First-principles data

## spinel MgRh2O4 (Fd-3m)
r²SCAN shifted to the HSE06 gap results
static refractive index n(0): 2.32
ion-clamped dielectric constant: 5.40
index of refraction at 589 nm: 2.44
Abbe number Vd: 14
direct-transition absorption onset at α = 1 × 10⁴ cm⁻¹: 3.33 eV
computed absorption onset relative to the band gap: 0.23 eV

## LaNb8O14 (Pbam, orthorhombic)
DFT (r2SCAN) results
mean atoms-in-molecules (AIM) charge on La: 2.22 e
mean atoms-in-molecules (AIM) charge on Nb: 1.96 e
mean atoms-in-molecules (AIM) charge on O: -1.28 e

## In2AlN3 (Cmc21, orthorhombic)
r²SCAN shifted to the HSE06 gap results
static refractive index n(0): 2.35
ion-clamped dielectric constant: 5.54
index of refraction at 589 nm: 2.67
long-wavelength refractive-index anisotropy: 0.008
Δn at 589 nm: 0.016
direct-transition absorption onset at α = 1 × 10⁴ cm⁻¹: 2.09 eV

## Zr2ZnIn (P4/mmm, tetragonal)
DFT (r2SCAN) results
real part of the relative permittivity at 633 nm: 2.6
imaginary relative permittivity (2nk) at 633 nm: 14

## LaRuAsF (P4/nmm, tetragonal)
DFT (r2SCAN) results
plasma frequency ωp: 2.34 eV
root-mean-square Fermi velocity: 2.45 ×10⁵ m/s
product of resistivity and mean free path: 24.6 ×10⁻¹⁶ Ω m²
minimum unscreened plasma frequency: 1.19 eV
maximum Drude plasma frequency: 2.74 eV
resistivity scaling figure of merit ρλ for the best axis: 18.7 ×10⁻¹⁶ Ω m²

## BaTa2S6 (C2/m, monoclinic)
r²SCAN+rVV10 shifted to the HSE06 gap results
refractive index at 589 nm for light polarized nearly perpendicular to the ab plane: 2.96
refractive index at 589 nm for light polarized at 7° to a: 3.35
refractive index for 589 nm light polarised parallel to the b-axis: 3.48

## Na3Sr2TaO6 (C2/m, monoclinic)
DFT (r2SCAN) results
energy separation ΔE to the next valence band: 0.03 eV

## Sc3Nb3Ru10B4 (Amm2, orthorhombic)
DFT (r2SCAN) results
computed energy gap: 0.0 eV